Simulation summary

decomposition of surface-bound CH$_{3}$C(CH$_{3}$)NCCH$_{3}$ to surface-bound CH$_{3}$C(CH$_{3}$)N and CH$_{3}$C on aluminum-terminated NiAl(100) by RPBE//rev-vdW-DF2 (remark: a structure isn't fully relaxed) => activation barrier relative to the adsorbed reactant 0.62 eV
cubic SiC [F$\bar{4}$3m], interstitial He at the core of the pure-edge Lomer dislocation with C core atoms, Burgers vector 1/2⟨110⟩, line along ⟨110⟩, glide plane (001), core structure: 5/7 ring, one defect per 12.3 Å of line by dielectric-dependent r2SCAN hybrid on r2SCAN geometries (remark: the same calculation in r2SCAN missed its lab check in Si; the crystal between the cell's cores is strongly sheared) => defect–dislocation binding energy for q = 0, positive for attraction 1.49 eV
HfSi2 [Cmcm], free-standing 1.18 nm thick (110) film, 20 atomic layers, both faces Si-terminated and cut 0.38 Å above the next Si layer, 300 K, current along [1-10] by PBEsol + non-self-consistent spin-orbit coupling on rescaled r2SCAN geometries (remark: not checked against measurements) => conductance per unit width in the ballistic limit 3.06 G₀/nm, ballistic conductance per unit cross-sectional area 0.202 ×10¹⁵ S/m², ballistic conductance per unit area relative to bulk 0.797, CRTA conductivity divided by the bulk value at identical τ 0.484
V_N–H complex near the Si$_{3}$N$_{4}$/polar GaN interface, 1.4 Å deep in a-Si$_{3}$N$_{4}$ on N-face GaN (000$\bar{1}$), interface 2 by HSE06 (remark: one site in one model; the passivant doesn't stay bonded at the defect; its depth differs with its charge; this method missed its lab check) => Fermi level position above the GaN VBM where the stable charge state changes between +2 and 0 2.71 eV
wurtzite AlN [P6$_{3}$mc], N-site C adjacent to Al-site Ti, q = -1, point group Cs by HSE06 at r2SCAN's lattice => average distance between the defect C atom and 3 neighboring Al atoms 1.903 Å
non-crystalline Y$_{2}$O$_{3}$, one N2 molecule, at one cell's bottleneck, in a ring of 4 Y and 4 O atoms, centred 1.33 Å from the nearest atom of the undisturbed glass, closest contact N to O 2.00 Å by r2SCAN on r2SCAN+rVV10 geometries (remark: not checked against measurements; a learned potential made the glass; bonds of the glass change; the gas is partly an ion, which semilocal DFT favours; a lower path may be missing) => E$_{a}$ for permeation (highest transition state on the easiest route through the glass vs. the free gas) 3.89 eV
cubic Pb [Fm$\bar{3}$m], brittle cleavage parallel to the (100) crystallographic plane, bulk interplanar distance at the cut d = 2.50 Å by r2SCAN+rVV10 on r2SCAN geometries (remark: not checked against measurements) => Griffith work of fracture after relaxation in a 1×1 in-plane cell (both fracture surfaces together) 1.03 J m-2, rigid decohesion energy (sum over both surfaces, no relaxation) 1.126 J m-2, critical stress σ$_{c}$ for rigid cleavage, estimated at the r²SCAN peak-stress opening 5.27 GPa
indium zinc oxide (amorphous, 1 In per 5 Zn), Zn atom (bonded to 4 O; 3.69 Å from the defect) (the higher in shift of 2 such) at an O vacancy holding one H (charge -1; as H on metal; the missing O was bonded to 2 In and 2 Zn; nearest metals Zn at 1.8 Å, Zn at 2.0 Å, In at 2.3 Å, In at 2.7 Å and Zn at 3.4 Å) by r²SCAN (remark: not checked against measurements; a learned potential made the glass; it may ionize in a larger cell; metals trap two of the electrons, and in HSE06 such forms are almost never as stable as charge +1; without the cell's charged background, about 0.2 eV higher per unit of positive charge; with the core hole its sign may differ) => Zn 1s XPS binding energy shift (initial-state approximation) referenced to the mean of all Zn sites in the defect-free film 0.25 eV, initial-state contribution to the Zn 1s binding energy shift, referenced to the same atom with no defect present 0.07 eV
self-trapped holes (a peroxide at charge +2) in amorphous Ga-Zn oxide (Ga:Zn = 2:1), in the few-Å vicinity of a VBM O atom, initially threefold coordinated (Ga 1.82 Å, Zn 1.85 Å, Zn 1.91 Å), electron chemical potential at the CBM, w.r.t. the pristine film by r²SCAN (remark: a learned potential made the glass; not checked against measurements, and a related check on crystals missed; one site in one model; the holes would rather be in the valence band) => formation energy in charge state +2 4.14 eV
tetragonal WSi$_{2}$ [I4/mmm], off-stoichiometric, +0.2 at.% Si by r2SCAN + dilute-defect thermodynamics (remark: this method missed its lab check on diffusion in compounds; a lower path may exist; may not be converged with the cell's size) => effective activation energy for diffusion in the basal plane via the Si antisite-vacancy pair at 300 °C (formation + migration) 5.46 eV, basal-plane apparent activation energy for diffusion by the W interstitial mechanism at 300 °C, formation plus migration 13.43 eV
indium zinc oxide (amorphous, 1 In per 1 Zn), Zn atom (bonded to 5 O; 3.96 Å from the defect) at an O vacancy with one H 2.3 Å away (charge -1; as H on metal; the missing O was bonded to 1 In and 3 Zn; the metals nearest to the vacant site are In at 1.5 Å, Zn at 1.7 Å, Zn at 1.9 Å, Zn at 2.4 Å and Zn at 3.4 Å) by r²SCAN (remark: not checked against measurements; a learned potential made the glass; it may ionize in a larger cell; metals trap two of the electrons, and in HSE06 such forms are almost never as stable as charge +1; without the cell's charged background, about 0.2 eV higher per unit of positive charge; with the core hole its sign may differ) => Zn 1s XPS binding energy shift (initial-state approximation) referenced to the mean of all Zn sites in the defect-free film 0.01 eV, initial-state contribution to the Zn 1s binding energy shift, referenced to the same atom with no defect present 0.28 eV
clean W(110), In atom (in C2H6In; bonded to 2 C, and to 4 W of the surface) of the adsorbed product of the step InMe3 → InMe2* + Me*, θ = 0.88 nm⁻² by r2SCAN+rVV10 (remark: the product may have lower forms) => indium–carbon bond length 2.19 Å, minimum In–W bond distance to the substrate 2.86 Å, longest In–W bond length to the surface 3.33 Å, height above the topmost non-hydrogen atom of the adsorbate-free surface 2.4 Å
gaseous Nb(O)HEt2, name: diethylhydridooxoniobium by r2SCAN-D4//ωB97X-D3(BJ) (remark: not checked against measurements) => IP_vert 8.49 eV, adiabatic IP (cation undergoes rearrangement) 7.05 eV, electron affinity (adiabatic, anion rearranged) 0.66 eV, vertical detachment energy of the rearranged anion 1.09 eV
gallium zinc oxide (amorphous, 5 Ga per 1 Zn), O atom (bonded to 2 Ga and 1 Zn; 3.14 Å from the defect) at interstitial H (charge +1; as a hydroxyl; nearest metals Ga at 2.4 Å, Ga at 2.4 Å, Ga at 2.8 Å, Zn at 2.9 Å and Ga at 3.0 Å) by r²SCAN (remark: not checked against measurements; a learned potential made the glass; without the cell's charged background, about 0.2 eV higher per unit of positive charge; with the core hole its sign may differ) => O 1s XPS binding energy shift (initial-state approximation) referenced to the mean of all O sites in the defect-free film 0.15 eV, initial-state contribution to the O 1s binding energy shift, referenced to the same atom with no defect present 0.08 eV
amorphous In-Ga-Zn-O (In:Ga:Zn = 3:1:2), O atom (neighbours Ga at 1.85 Å (which has 4 O), Zn at 1.95 Å (5 O), Zn at 2.08 Å (5 O), Zn at 2.43 Å (4 O); 2.82 Å from the defect) at an O vacancy holding two H (charge 0; as two H on metals; the missing O was bonded to 2 In, 1 Ga and 1 Zn; nearest metals In at 2.0 Å, In at 2.2 Å, Ga at 2.3 Å, Zn at 2.8 Å and Ga at 3.3 Å) by HSE06 ΔSCF on r2SCAN geometries (remark: not checked against measurements; a learned potential made the glass; includes a lasting rearrangement of the glass) => ΔBE(O 1s) relative to the O mean in the defect-free film 0.13 eV
orthorhombic Co$_{2}$MoB$_{4}$ [Immm], (011) single crystal, transport along [100], fully diffuse surface scattering (p = 0) by r2SCAN + a Boltzmann size-effect model (remark: not checked against measurements; its bulk resistivity comes from a calculation that missed its lab check) => electrical resistivity at T = 295 K for a square cross-section interconnect line with 5 nm width 38.0 uOhm cm, electrical resistivity at T = 295 K for a square cross-section interconnect line with 10 nm width 24.3 uOhm cm, electrical resistivity at T = 295 K for a square cross-section interconnect line with 20 nm width 17.2 uOhm cm
OH-terminated α-cristobalite SiO$_{2}$(101) with 4.9 single Si-OH groups per nm², band of the bend of OH bonded to Hf and Si (one mode per cell) at the reacting site before the step O-HfCl3* + HCOOH → O-HfCl2(O2CH)* + HCl (earlier: HfCl4 binds at O-H and loses Cl as HCl), computational cell 1.6 nm² in area by r2SCAN+rVV10 (remark: such values missed their lab check in r2SCAN+rVV10) => ν̃_harm 1136 1/cm, harmonic vibrational frequency upon H-to-D isotopic substitution 870 1/cm
indium zinc oxide (amorphous, 1 In per 2 Zn), O atom (bonded to 1 In and 3 Zn; 3.75 Å from the defect) at interstitial H (charge +1; as a hydroxyl; nearest metals Zn at 2.4 Å, Zn at 2.4 Å, Zn at 2.5 Å, Zn at 2.6 Å and In at 2.6 Å) by HSE06 on r2SCAN geometries (remark: such values missed their lab check; a learned potential made the glass; the sign means little, as η is near 1) => ¹⁷O QCC (C_Q) 2.81 MHz
outward diffusion of N at the stepped Ru(10-15) surface, 1.0 N atoms/nm², from its most stable site 2.15 to 4.3 Å deep to that up to 2.15 Å deep by rev-vdW-DF2 (remark: this method missed its lab check) => overall classical barrier height (ZPE excluded) 1.11 eV, zero-point vibrational energy (ZPVE) correction to the barrier height 0 eV, pre-exponential factor k$_{0}$ of the rate coefficient at 300 °C 5.9e+12 s⁻¹
monoclinic ZrO2 [P21/c], Mg on Zr's site next to Ta on Zr's site, charge 0, spin 1/2, about C1 symmetry, nucleus: Mg with 6 O at 2.08 to 2.24 Å, part of the defect, 2.18 Å from the atom with the most spin by r2SCAN on HSE06 geometries (remark: this charge is never the stable one; the isotropic part lacks core polarization) => ²⁵Mg isotropic hyperfine coupling constant 2.13 MHz, ²⁵Mg axial hyperfine parameter b (A∥ = a + 2b) -0.21 MHz
lone Cu adatom on 1.5% biaxially compressed Al(111) by r2SCAN+rVV10 (remark: not checked against measurements) => E$_{a}$ for hopping along the fast-diffusion direction 0.044 eV, exchange diffusion barrier with a surface atom 0.650 eV
indium zinc oxide (amorphous, 1 In per 3 Zn), O atom (bonded to 1 In and 3 Zn at 1.91 to 2.19 Å), defect-free, melt-quenched sample 6 by HSE06 on r2SCAN geometries (remark: such values missed their lab check; a learned potential made the glass) => ¹⁷O QCC (C_Q) 2.22 MHz
cubic RuSi [Pm$\bar{3}$m], vacancy-mediated migration of Ge, Ru-site substitutional–vacancy pair, vacancy also on the Ru site by r²SCAN (remark: not checked against measurements; may not be converged with the cell's size) => E$_{b}$(solute–vacancy), with E$_{b}$ > 0 for attraction 0.37 eV
α-Al2O3 [R-3c], Hf on Al's site next to a vacancy of Al, charge 0, spin 1, about C1 symmetry, nucleus: O with 4 Al at 1.85 to 2.08 Å, 2.29 Å from the atom with the most spin by DD-PBE0 on HSE06 geometries => ¹⁷O hyperfine coupling (A$_{xx}$ + A$_{yy}$ + A$_{zz}$)/3 -18.2 MHz, A$_{dip}$(¹⁷O) (A∥ = A$_{iso}$ + 2A_dip) -11.0 MHz, oxygen-17 quadrupole coupling constant (QCC) 3.31 MHz, atomic spin population (Voronoi partitioning) 0.124 electrons
TaCl$_{5}$ on TaSi$_{2}$(10$\bar{1}$2) with Si termination and an I precoverage of 6.5 per nm², slab area 1.53 × 10⁻¹⁴ cm² per cell by RPBE//rev-vdW-DF2 (remark: the same calculation in rev-vdW-DF2 missed its lab check on clean surfaces; the surface itself rearranges; an adsorbed state may be short-lived; the search may have missed a lower arrangement of the layer) => adsorption energy E$_{ads}$ (negative = bound) 0.43 eV
Ge(100)-(2×1), with one H on each dimer atom, reaction Ge-H* + SiCl4 → Ge-Cl* + SiHCl3 (ligand's swap with surface hydrogen), 1.28 nm² cell by ωB97M-V//r2SCAN+rVV10 (remark: not checked against measurements) => reactant adsorption energy (negative if bound) -0.44 eV, energy change on going from the separated reactants to the separated products 0.09 eV, reaction energy ΔE, separated reactants → adsorbed products (before desorption) -0.28 eV, desorption energy of the gas-phase product 0.37 eV
hydroxylated monoclinic HfO2(-111), with 2.3 terminal OH, 2.3 bridging OH and 2.3 H2O per nm², one impact of a neutral 50 eV Ar atom, straight down the normal, aimed 1.16 Å off the H atom sitting 0.2 Å above the top and 1.18 Å off the O atom sitting 0.3 Å below the top, slab at 0 K by r²SCAN (remark: not checked against measurements; a longer run might end differently; one trajectory, not a mean) => ΔE from the pre-impact slab and free projectile to the relaxed slab and everything that left it, at rest 1.06 eV
dimerized silicon (100)-(2×1) with one Si–H bond per dimer atom, reaction Si-H* + Al2Me6 → Si-Al2Me5* + CH4 (ligand exchange on a hydrogen-ended surface), simulation box cross-sectional area: 1.18 nm2 by r2SCAN+rVV10 (remark: not checked against measurements) => E$_{ads}$ before reaction (negative = bound) -0.49 eV, final-state energy with the by-product desorbed, referenced to the isolated reactants -0.83 eV, ΔE (separated reactants → adsorbed products, before desorption) -0.99 eV, E$_{des}$ of the gas-phase product 0.17 eV
amorphous InGaZnO$_{4}$ (a-InGaZnO$_{4}$), H atom (neighbours Zn at 1.69 Å (which has 3 O), Zn at 1.77 Å (3 O); nearest O at 2.63 and 2.79 Å) at an O vacancy holding one H (charge 0; as H on metal; the missing O was bonded to 1 Ga and 3 Zn; nearest metals Zn at 1.7 Å, Zn at 1.9 Å, Ga at 2.1 Å, Zn at 2.2 Å and In at 3.4 Å) by r²SCAN (remark: a learned potential made the glass; it may ionize in a larger cell; this form is never the stable one in HSE06) => s-like net spin within the atom's PAW radius 0.061 electrons
SnS-type PbSnSSe monolayer with Sn and Se on top and Pb and S on the bottom, coherent polarization reversal at fixed lattice by HSE06 on r2SCAN+rVV10 geometries (remark: not checked against measurements; not at this method's own saddle) => ferroelectric switching barrier 4.84 meV per 4-atom cell
amorphous Ga-Zn oxide (Ga:Zn = 1:2), O atom (neighbours Ga at 1.89 Å (which has 4 O), Zn at 2.00 Å (4 O), Zn at 2.04 Å (3 O), Zn at 2.11 Å (5 O); 2.8 Å from the defect) at an O vacancy (charge +2; the missing O was bonded to 1 Ga and 3 Zn; nearest metals Zn at 2.1 Å, Zn at 2.3 Å, Zn at 2.5 Å, Ga at 3.1 Å and Zn at 3.3 Å) by LAK on r2SCAN geometries (remark: such values missed their lab check; a learned potential made the glass; includes a lasting rearrangement of the glass) => ¹⁷O QCC (C_Q) -4.09 MHz, quadrupole asymmetry parameter η 0.49
amorphous In-Ga-Zn-O (In:Ga:Zn = 1:1:2), O atom (neighbours Zn at 1.88 Å (which has 4 O), Zn at 1.88 Å (4 O), Zn at 1.94 Å (4 O); 3.63 Å from the defect) at an O vacancy with one H 4.8 Å away (charge -1; as H on metal; the missing O was bonded to 1 In and 2 Zn; the metals nearest to the vacant site are In at 1.4 Å, Zn at 2.0 Å, Zn at 2.5 Å, Zn at 3.1 Å and Zn at 3.3 Å) by r2SCAN ΔSCF (remark: not checked against measurements; a learned potential made the glass; metals trap two of the electrons, and in HSE06 such forms are almost never as stable as charge +1; without the cell's charged background, about 0.2 eV higher per unit of positive charge) => ΔBE(O 1s) relative to the O mean in the defect-free film -1.07 eV